Computed values

## tetragonal CO₂ (P4₂/mnm), relaxed from P41212
LDA results
remark: doubtful: it includes the strain energy of another functional's geometry
energy relative to the P42/mnm structure: 0.43 meV/atom